Within r²SCAN on HSE06 geometries, a native N interstitial (Nᵢ) in 2H-AlN (charge 0, spin 1/2, about Cs symmetry, nucleus: N with 1 N at 1.36 Å and 2 Al at 1.83 to 1.84 Å, part of the defect and with the most spin) is found to have a quadrupole coupling eQVzz/h of ¹⁴N of -5.15 MHz and a net spin on the atom (in its Voronoi cell) of 0.607 electrons.
the asymmetric 43.1° grain boundary (3 -15 5)/(13 -9 3) (Σ37) in bcc Mo was studied in r²SCAN + Landauer transport (remark: this method missed its lab check), where its specific resistance equals 1.03 fΩ m², its mean electron reflection probability (incident from the (3 -15 5) grain) equals 55.8 %, its mean electron reflection probability (incident from the (13 -9 3) grain) equals 54.7 % and its Landauer conductance per area equals 0.5386 ×10¹⁵ S/m².
gaseous MoH (name: molybdenum monohydride) was studied in binary-encounter-Bethe (BEB) theory on Hartree-Fock orbitals with an ωB97M-V threshold (remark: not checked against measurements; Hartree-Fock's electronic state may differ from DFT's), where its electron-impact ionization rate coefficient (Maxwellian electrons, kT = 2 eV) equals 6.9e-16 m³/s, its electron-impact ionization rate coefficient (Maxwellian electrons, kT = 3 eV) equals 3.9e-15 m³/s, its electron-impact ionization rate coefficient (Maxwellian electrons, kT = 5 eV) equals 1.8e-14 m³/s and its electron-impact ionization rate coefficient (Maxwellian electrons, kT = 10 eV) equals 6.7e-14 m³/s.
An In atom (bonded to 5 O at 2.03 to 2.22 Å) in amorphous phase of In-Ga-Zn-O with 4:2:3 cation stoichiometry (quenched, defect-free, sample ID 5) was studied in HSE06 on r²SCAN geometries (remark: such values missed their lab check, which had only other elements; a learned potential made the glass), where its quadrupole coupling C_Q of ¹¹⁵In equals 319 MHz.
An O atom (bonded to 2 In and 1 Zn; 3.01 Å from the defect) at an O vacancy holding one H (charge +1; as H on metal; the missing O was bonded to 2 In and 1 Ga; nearest metals Ga at 1.9 Å, In at 2.1 Å, In at 2.5 Å, Ga at 3.3 Å and In at 3.7 Å) in low-density amorphous InGaZnO₄ (4.75 g/cm³) was studied in r2SCAN (remark: not checked against measurements; a learned potential made the glass; without the cell's charged background, about 0.2 eV higher per unit of positive charge; with the core hole its sign may differ), where its initial-state O 1s binding-energy shift (relative to its element's mean in the defect-free film) equals 0.20 eV and its initial-state O 1s binding-energy shift (relative to the same atom without the defect) equals 0.43 eV.
N on O's site in anatase TiO2 (I41/amd) (charge 0, spin 1/2, about C2v symmetry, nucleus: O with 3 Ti at 1.93 to 1.99 Å, 2.75 Å from the atom with the most spin, mean of 4 alike) was studied in HSE06 (remark: this charge is never the stable one), where its principal ¹⁷O hyperfine value (smallest in size) equals -4.32 MHz, its principal ¹⁷O hyperfine value (middle in size) equals -4.51 MHz, its principal ¹⁷O hyperfine value (largest in size) equals -21.7 MHz and its core-polarization part of the isotropic ¹⁷O hyperfine coupling equals 4.78 MHz.
polar orthorhombic (Pca21) ZrO2 with Sm on 18.8% of the cation sites and compensating vacancies on 4.69% of the O sites (stress-free, one quasi-random Zr26Sm6O61 cell, single domain, axis 1 the long one and 3 along the polarization as counted from fluorite) was studied in PBEsol (remark: not checked against measurements; the polar phase is strongly distorted), where its piezoelectric constant e33 equals 0.11 C/m², its piezoelectric constant e31 equals 0.24 C/m², its piezoelectric constant e32 equals -0.44 C/m², its piezoelectric constant e15 equals 0.21 C/m² and its piezoelectric constant e24 equals 0.67 C/m².
Within r²SCAN+rVV10, the reaction Mo(NtBu)2(NMe2)2 → Mo(NtBu)2(NMe2)* + NMe2* (Mo(NtBu)2(NMe2)2 = bis(tert-butylimido)bis(dimethylamido)molybdenum) at a full inhibitor layer of bis(dimethylamino)dimethylsilane (bound by SiMe2(NMe2)2 → SiC4H12N* + C2H6N*; 1.1 per nm²) on bare TiN(100) surface (A = 1.78 nm² per cell) (remark: not checked against measurements) is found to have a transition-state energy (relative to the separated reactants) of 0.56 eV, an activation barrier (from the adsorbed state) of 1.46 eV and a shift of the transition-state energy by the inhibitor (inhibited less uninhibited surface, each at its best site) of 3.58 eV.
Within r2SCAN, polar orthorhombic (Pca21) HfO₂ with Si on 6.25% of the cation sites ((111)-oriented film at -2% epitaxial strain, biaxial, one Hf₃₀Si₂O₆₄ special quasirandom structure, uniform switching through the t-phase) (remark: the same calculation in r2SCAN+rVV10 missed its lab check; the tetragonal structure is distorted; real films switch at far lower fields) is found to have an intrinsic coercive field from the path's steepest slope (forward) of 13.7 MV/cm and an intrinsic coercive field from the path's steepest slope (backward) of 13.8 MV/cm.
Within a collision-limit estimate on ωB97M(2)//PBE0-D3(BJ), the gas-phase reaction Cu(acac)(SMe2) → Cu(acac) + Me2S (acac: acetylacetonato) (remark: not checked against measurements) is found to have a log10 of an upper bound on the high-pressure rate constant in s⁻¹ (200 °C) of 2.7, a log10 of an upper bound on the high-pressure rate constant in s⁻¹ (300 °C) of 5.3 and a log10 of an upper bound on the high-pressure rate constant in s⁻¹ (400 °C) of 7.2.
Within HISS, a-Ga₂O₃ with interstitial H (sample #6 (180 atoms), Fermi level at the CBM, relative to ½H₂) (remark: a learned potential made the glass; not checked against measurements; includes a lasting rearrangement of the glass) is found to have a formation energy at the most stable site (charge -1, as a hydroxyl beside two trapped electrons) of -0.51 eV.
Within HSE06 on r²SCAN geometries, a Zn atom (bonded to 4 O; 3.68 Å from the defect) at an O vacancy holding two H (charge 0; as two H on metals; the missing O was bonded to 1 Ga and 3 Zn; nearest metals Zn at 1.6 Å, Ga at 1.9 Å, Zn at 1.9 Å, Zn at 3.0 Å and Zn at 3.2 Å) in amorphous Ga-Zn-O with Ga:Zn = 1:2 (remark: such values missed their lab check; a learned potential made the glass) is found to have a quadrupole coupling C_Q of ⁶⁷Zn of 10.2 MHz.